Computed values

- NiTh₃N₂ (space group Cmcm): DFT-r2SCAN shear modulus 63 GPa, Young's modulus 165 GPa
- HfFeSi (space group P-62m): DFT-r2SCAN shear modulus 101 GPa, Young's modulus 249 GPa
- BAsO4 (space group Cc): r2SCAN+rVV10 shear modulus 49 GPa, Young's modulus 118 GPa
- Li₃Ni₁₀Mn₂O₁₆ (space group P222₁): r2SCAN+U shear modulus 91 GPa, Young's modulus 232 GPa
- HfNbMn₃Al (space group P6₃mc): DFT-r2SCAN shear modulus 92 GPa, Young's modulus 210 GPa
- V₄BeC₄ (space group I4/m): DFT-PBEsol shear modulus 103 GPa, Young's modulus 269 GPa
- ZnInSbPo (space group R3m): r2SCAN+rVV10 shear modulus 18 GPa, Young's modulus 46 GPa
- molybdenum(V) oxide (space group Pc): r2SCAN+U shear modulus 32 GPa, Young's modulus 81 GPa
- Y2ZnS4 (space group Pnma): DFT-r2SCAN shear modulus 29 GPa, Young's modulus 78 GPa
- Mg₇Si₂Sb₂ (space group Cmm2): DFT-r2SCAN shear modulus 34 GPa, Young's modulus 82 GPa
- As₂TeSe₂ (space group P2₁/c): r2SCAN+D4 shear modulus 12 GPa, Young's modulus 31 GPa
- La₄SbO₄I (space group Cmmm): r2SCAN+D4 shear modulus 34 GPa, Young's modulus 87 GPa
- Mo₂MnB₄ (space group Immm): DFT-r2SCAN shear modulus 167 GPa, Young's modulus 414 GPa
- Cs₄BiCu₆SbF₂₂ (space group Pm): r2SCAN+U shear modulus 14 GPa, Young's modulus 36 GPa
- Mn4Ir3Al (space group I-4m2): DFT-r2SCAN shear modulus 92 GPa, Young's modulus 235 GPa
- LiCuMnSnO₄ (space group I4̄): r2SCAN+U shear modulus 19 GPa, Young's modulus 54 GPa
- Ca2SiO4 (space group Pc): DFT-r2SCAN shear modulus 20 GPa, Young's modulus 52 GPa [measured: Ca2SiO4 (phase not stated): Young's modulus 140 GPa]
- In₁₃P₁₁S₃ (space group P3): DFT-r2SCAN shear modulus 28 GPa, Young's modulus 72 GPa
- ZrMoN₂ (space group P6₃/mmc): DFT-r2SCAN shear modulus 126 GPa, Young's modulus 330 GPa
- Pt₂CuIn (space group I4/mmm): DFT-r2SCAN shear modulus 60.4 GPa, Young's modulus 164 GPa
- NbRh₃ (space group Pm3̄m): DFT-r2SCAN shear modulus 159 GPa, Young's modulus 400 GPa
- HfNb3S2 (space group P4mm): MS2 shear modulus 51 GPa, Young's modulus 125 GPa
- CuScO3 (space group R3c): r2SCAN+U shear modulus 78 GPa, Young's modulus 204 GPa
- NaFe₄As₁₂ (space group Im3̄): DFT-r2SCAN shear modulus 79 GPa, Young's modulus 189 GPa
- β-LiAsSe₂: r2SCAN+rVV10 shear modulus 18 GPa, Young's modulus 43 GPa
- LiFe₃Mo₂O₈ (space group C2/m): r2SCAN+U shear modulus 59 GPa, Young's modulus 160 GPa
- Li₁₁Cr₃Ti₄O₁₈ (space group C2/m): r2SCAN+U shear modulus 80 GPa, Young's modulus 197 GPa
- Zr₅Ge₃ (space group P6₃/mcm): DFT-r2SCAN shear modulus 80 GPa, Young's modulus 199 GPa
- SnP₂S₆ (space group R3): DFT-r2SCAN shear modulus 12 GPa, Young's modulus 30 GPa
- ScNiAs (space group Pnma): r2SCAN+rVV10 shear modulus 78 GPa, Young's modulus 199 GPa
- Mg₅Ni₂O₈ (space group Immm): r2SCAN+U shear modulus 113 GPa, Young's modulus 275 GPa
- TaWO₅ (space group P2₁/m): r2SCAN+U shear modulus 55 GPa, Young's modulus 150 GPa